DFT results

1. pair of neutral V and Zn atoms in vacuum, lowest-energy state found, with respect to the isolated atoms: scalar-relativistic CCSD(T) (remark: not checked against measurements) interaction energy at a separation of 0.25 Å 7528.0 eV, interaction energy at a separation of 0.3 Å 4863.6 eV, interaction energy at a separation of 0.35 Å 3321.8 eV, interaction energy at a separation of 0.4 Å 2370.2 eV, interaction energy at a separation of 0.45 Å 1662.2 eV, interaction energy at a separation of 0.5 Å 1167.8 eV
2. an isolated pair of neutral Ga and Rb atoms, lowest electronic state found, relative to the separate atoms: scalar-relativistic CCSD(T) (remark: not checked against measurements) interaction energy at a separation of 1.5 Å 20.69 eV, interaction energy at a separation of 1.6 Å 14.70 eV, interaction energy at a separation of 1.8 Å 7.635 eV, interaction energy at a separation of 2 Å 4.006 eV, interaction energy at a separation of 2.2 Å 2.019 eV, interaction energy at a separation of 2.4 Å 0.912 eV
3. an isolated pair of neutral Al and La atoms, lowest electronic state found, relative to the separate atoms: scalar-relativistic r2SCAN (remark: not checked against measurements; r2SCAN's free La atom has a configuration that isn't the lowest in CCSD(T)) interaction energy at a separation of 0.9 Å 192.5 eV, interaction energy at a separation of 1 Å 133.8 eV, interaction energy at a separation of 1.1 Å 95.49 eV, interaction energy at a separation of 1.2 Å 67.95 eV, interaction energy at a separation of 1.3 Å 47.13 eV, interaction energy at a separation of 1.4 Å 31.79 eV
4. pair of neutral Li and Cs atoms in vacuum, lowest-energy state found, with respect to the isolated atoms: scalar-relativistic MP2 (remark: not checked against measurements) interaction energy at a separation of 0.35 Å 965.2 eV, interaction energy at a separation of 0.4 Å 701.8 eV, interaction energy at a separation of 0.45 Å 526.9 eV, interaction energy at a separation of 0.5 Å 404.2 eV, interaction energy at a separation of 0.6 Å 245.7 eV, interaction energy at a separation of 0.7 Å 154.4 eV
5. pair of neutral Ru and Xe atoms in vacuum, lowest-energy state found, with respect to the isolated atoms: scalar-relativistic PBE0 (remark: not checked against measurements) interaction energy at a separation of 0.35 Å 8917.6 eV, interaction energy at a separation of 0.4 Å 6159.8 eV, interaction energy at a separation of 0.45 Å 4452.8 eV, interaction energy at a separation of 0.5 Å 3312.3 eV, interaction energy at a separation of 0.6 Å 1889.9 eV, interaction energy at a separation of 0.7 Å 1094.0 eV
6. an isolated pair of neutral Be and Fe atoms, lowest electronic state found, relative to the separate atoms: scalar-relativistic ωB97M-V (remark: not checked against measurements) interaction energy at a separation of 0.1 Å 7559.0 eV, interaction energy at a separation of 0.125 Å 5295.3 eV, interaction energy at a separation of 0.15 Å 3888.2 eV, interaction energy at a separation of 0.2 Å 2262.3 eV, interaction energy at a separation of 0.25 Å 1399.3 eV, interaction energy at a separation of 0.3 Å 909.3 eV
7. an isolated pair of neutral K and Cu atoms, lowest electronic state found, relative to the separate atoms: scalar-relativistic PBE0 (remark: not checked against measurements) interaction energy at a separation of 1.8 Å 1.712 eV, interaction energy at a separation of 2 Å 0.205 eV, interaction energy at a separation of 2.2 Å -0.632 eV
8. pair of neutral Ca and Cu atoms in vacuum, lowest-energy state found, with respect to the isolated atoms: scalar-relativistic MP2 (remark: not checked against measurements) interaction energy at a separation of 0.25 Å 6610.8 eV, interaction energy at a separation of 0.3 Å 4244.2 eV, interaction energy at a separation of 0.35 Å 2866.1 eV, interaction energy at a separation of 0.4 Å 2029.8 eV, interaction energy at a separation of 0.45 Å 1486.4 eV, interaction energy at a separation of 0.5 Å 1084.7 eV
9. pair of neutral Cu and Sb atoms in vacuum, lowest-energy state found, with respect to the isolated atoms: scalar-relativistic LDA (remark: not checked against measurements) interaction energy at a separation of 0.7 Å 676.8 eV, interaction energy at a separation of 0.8 Å 414.1 eV, interaction energy at a separation of 0.9 Å 258.0 eV, interaction energy at a separation of 1 Å 158.8 eV, interaction energy at a separation of 1.1 Å 97.55 eV, interaction energy at a separation of 1.2 Å 60.29 eV
10. pair of neutral Zn and Kr atoms in vacuum, lowest-energy state found, with respect to the isolated atoms: scalar-relativistic Hartree-Fock (remark: not checked against measurements) interaction energy at a separation of 1.2 Å 53.59 eV, interaction energy at a separation of 1.3 Å 36.75 eV, interaction energy at a separation of 1.4 Å 25.52 eV, interaction energy at a separation of 1.5 Å 17.94 eV, interaction energy at a separation of 1.6 Å 12.78 eV, interaction energy at a separation of 1.8 Å 6.823 eV
11. pair of neutral Br and Y atoms in vacuum, lowest-energy state found, with respect to the isolated atoms: scalar-relativistic LDA (remark: not checked against measurements) interaction energy at a separation of 0.3 Å 8645.0 eV, interaction energy at a separation of 0.35 Å 5820.9 eV, interaction energy at a separation of 0.4 Å 4028.7 eV, interaction energy at a separation of 0.45 Å 2906.9 eV, interaction energy at a separation of 0.5 Å 2158.8 eV, interaction energy at a separation of 0.6 Å 1151.8 eV
12. pair of neutral Rh and Ba atoms in vacuum, lowest-energy state found, with respect to the isolated atoms: scalar-relativistic LDA (remark: not checked against measurements) interaction energy at a separation of 0.8 Å 670.2 eV, interaction energy at a separation of 0.9 Å 420.6 eV, interaction energy at a separation of 1 Å 260.3 eV, interaction energy at a separation of 1.1 Å 159.5 eV, interaction energy at a separation of 1.2 Å 97.00 eV, interaction energy at a separation of 1.3 Å 58.16 eV